Task: estimate the HSE06 result for Be7P3ON9 (Pmm2).
Answer: calculated minimum vertical gap between the valence and conduction bands 4.24 eV

Task: estimate the r2SCAN+U+rVV10 result for VSbO5 (P212121).
Answer: volume per atom 15.0 Å³ per atom

Task: estimate the r2SCAN+rVV10 result for the (011) surface of Rb2BeSe2 (Ibam).
Answer: surface energy γ 0.33 J/m²

Task: estimate the a fit to the RPA's screening (on r2SCAN's bands) result for W3SeF16 (P-1).
Answer: range-separation parameter of the model dielectric function 1.32 Å⁻¹

Task: estimate the r2SCAN result for rhombohedral perovskite mercury titanate (R3c).
Answer: density ρ 8.54 g/cc, signed distance to the hull of all other phases (positive above) 70 meV atom⁻¹ and cohesive energy (E_coh) 4.82 eV atom⁻¹

Q: What does r2SCAN give for Zr3Al8C8S2 (P-3m1)?
A: The density ρ is 3.81 g/cc, the cohesive energy (E_coh) is 5.99 eV atom⁻¹ and the DOS at EF is 0.124 per eV per atom.

Task: estimate the r2SCAN+rVV10 result for Cs2NiC2 (P-3m1).
Answer: K0 35 GPa

Task: estimate the the study of a defect (r2SCAN+rVV10, against HSE06's band edges) result for arsenic substituting for selenium in Se2S7 (P31).
Answer: E_f(defect) at EF = (EV + EC)/2 for the most favorable chemical potentials 1.22 eV

Task: estimate the r2SCAN result for CoScTe (F-43m).
Answer: density ρ 7.05 g/cc, signed distance to the hull of all other phases (positive above) 148 meV atom⁻¹ and cohesive energy (E_coh) 4.45 eV atom⁻¹

Q: What does r2SCAN+rVV10 give for Cs3Li2AlAs2Te (Cmme)?
A: The density ρ is 4.35 g/cc, the signed distance to the hull of all other phases (positive above) is 16 meV atom⁻¹ and the cohesive energy (E_coh) is 2.94 eV atom⁻¹.

Task: estimate the r2SCAN+U result for Ba7Cu4Ir4SbO24 (P1).
Answer: calculated E_gap 0.31 eV

Task: estimate the HSE06+D3 result for LiInTe2 (I-42d).
Answer: formation energy -0.71 eV atom⁻¹

Task: estimate the r2SCAN result for Cu3Zr4N4S4 (R-3m).
Answer: volume per atom 14.8 Å³ per atom

Task: estimate the r2SCAN+rVV10 result for InGa3Te4 (P3).
Answer: formation energy -0.40 eV atom⁻¹

Task: estimate the r2SCAN result for a (10-11)-oriented surface of Y3Co8Ge (P63/mmc).
Answer: surface energy γ 1.70 J/m²

Task: estimate the r2SCAN result for Pr4Ru3Rh12Hg9B8 (P6/mmm).
Answer: volume per atom 16.7 Å³ per atom

Task: estimate the r2SCAN result for magnesium scandium selenide spinel.
Answer: elastic shear modulus 23 GPa and elastic modulus (E) 63 GPa

Task: estimate the HSE06 result for Gd8Si4O19 (P1).
Answer: calculated E_gap 3.74 eV

Task: estimate the a learned potential, on slabs that it relaxed and DFT didn't result for Ca5Ge2HI (I4/mcm) (face: (0 0 1)).
Answer: ⟨γ⟩_Wulff (MLIP-relaxed slabs, not DFT-relaxed) 0.64 J/m², fractional contribution of the dominant facet family to the Wulff surface area, using MLFF-relaxed rather than DFT-relaxed slabs 33 %, equilibrium morphology flatness from MLFF-optimised slabs without DFT re-optimisation 1.6, elongation of the Wulff construction from slabs optimized with a machine learning interatomic potential but not with DFT 1, equilibrium morphology sphericity (slabs optimised by ML potential, not by DFT) 0.92 and Wulff area fraction of {001} from slabs relaxed with a machine-learned potential and not with DFT 33 %

Task: estimate the r2SCAN result for Y2MgGeO6 (R3).
Answer: elastic shear modulus 81 GPa and elastic modulus (E) 201 GPa

Q: What does r2SCAN+rVV10 give for K12Cd6Te11 (Cm)?
A: The calculated E_gap is 1.74 eV.

Task: estimate the HSE06 result for BaSr2Be2O3TeSe (R3).
Answer: calculated minimum vertical gap between the valence and conduction bands 3.55 eV and density ρ 4.32 g/cc

Q: What does r2SCAN give for RbBa3Ir6O19 (R3)?
A: The density ρ is 7.69 g/cc, the signed distance to the hull of all other phases (positive above) is 13 meV atom⁻¹, the cohesive energy (E_coh) is 5.00 eV atom⁻¹ and the DOS at EF is 0.22 per eV per atom.

Q: What does r2SCAN+rVV10 give for the (010) surface of Mg2CdF6 (Pbcn)?
A: The surface energy γ is 0.90 J/m².

Q: What does r2SCAN+rVV10 give for Ba3PtSe (P3m1) (remark: the magnetic order is undecided)?
A: The magnetic moment per atom is 0.04 Bohr magnetons per atom.

Task: estimate the r2SCAN+U result for La4Cu3WO12 (P21/c).
Answer: elastic shear modulus 40 GPa and elastic modulus (E) 108 GPa

Task: estimate the the study of adsorption in HSE06 (starting from r2SCAN's structures) result for a (0001)-oriented surface of SrCaZr2O6 (R-3).
Answer: adsorption energy E_ads of F at the HSE06 level 1.55 eV

Q: What does r2SCAN+rVV10 give for CuNbF8 (P-1)?
A: The volume per atom is 13.1 Å³ per atom.

Task: estimate the r2SCAN result for RbHf3N4 (R-3m).
Answer: largest {hkl} Wulff area fraction 61 %, elongation of the Wulff shape 1, particle sphericity from the Wulff construction 0.65 and E_f of a 5 nm nanoparticle -1.518 eV atom⁻¹

Task: estimate the r2SCAN+U result for USbO5 (C2/c).
Answer: elastic shear modulus 89 GPa and elastic modulus (E) 230 GPa

Task: estimate the the study of adsorption in HSE06 (starting from r2SCAN's structures) result for a (110)-oriented surface of MnTi2O6 (P42/mnm).
Answer: adsorption energy E_ads of H at the HSE06 level -2.76 eV

Task: estimate the the study of a defect in HSE06 (with r2SCAN's lattice and size correction) result for O vacancy in Ba2Sr4Al3Sb3O18 (I4/mmm).
Answer: donor level below the CBM (HSE06) 1.62 eV